First-principles data

MACE-MPA-0 (machine-learned potential) predicts that La3Ag3Ga6Al2In (F222, no. 22) has a transverse speed of sound in a polycrystal of 2.384 km/s and an elastic Debye temperature of 284.7 K.
HSE03 predicts that neutral Ru on the Fe site (Ru_Fe) (site 1 of 3) in Sr4RuFe3O12 (P4/mmm, no. 123) (cell size N_atoms = 40) has a net spin moment of the cell of 32 μB and a largest spin moment on one atom of 4.062 μB.
SOGGA predicts that Ta2NbIr (P4_2/mmc, no. 131) has a density of states within about 0.4 eV of the Fermi level of 0.636 states/eV per atom.
PBEsol+DMFT gives a W substitutional on Sn (W_Sn) in hexagonal Fe3Sn (1 out of 6) a largest lasting moment of a d shell in the paramagnet of 1.983 μB and a largest instantaneous moment of a d shell of 2.416 μB.
r2SCAN+D4 gives a neutral missing Na atom (v_Na) in NaGaBr4 (Pnma, no. 62) (cell size N_atoms = 24) a net spin moment of the cell of 0.992 μB and a largest spin moment on one atom of 0.125 μB.
DFT (PBEsol) predicts that a (100) surface slab of TlCu3Se2 (roughly 14 Å in thickness, outermost Se sites occupied by S) has an ionization potential of 3.95 eV.
MACE-MPA-0+D3(BJ) (machine-learned potential) predicts that a Ba substitutional on K (Ba_K) (site 1 of 2) in Cs3RbK2Sb2 (P3m1, no. 156) (1 out of 8) has a substitution energy of -0.65 eV.
DFT (PBEsol) gives a neutral missing In atom (v_In) (site 1 of 2) in Sc3In3Ga2N8 (C2/m, no. 12) (cell size N_atoms = 48) (remark: doubtful: the moment doesn't fit the electron count, so bands are partly filled on this k-mesh) a net spin moment of the cell of 2.205 μB and a largest spin moment on one atom of 0.260 μB.
hybrid DFT (HSE06) predicts that Zr2Ni4GaSb (P-3m1) (remark: doubtful: it includes the strain energy of another functional's geometry) has a formation energy of -0.65 eV per atom.
SOGGA gives a neutral missing Ga atom (v_Ga) (site 1 of 2) in MgPt12Ga3 (P4/mmm, no. 123) (32-atom simulation cell, with respect to the elemental phases) (remark: doubtful: it includes the strain energy of another functional's geometry) a formation energy of 3.33 eV.
TM predicts that SmMnSi (P4/nmm) has a net magnetic moment of 2.65 μB per atom.
PET-MAD-S 1.6 (machine-learned potential) gives a (100) slab of Pt4CuGa (C2/m, no. 12) (22.0 Å thick) a surface energy of 1.66 J/m².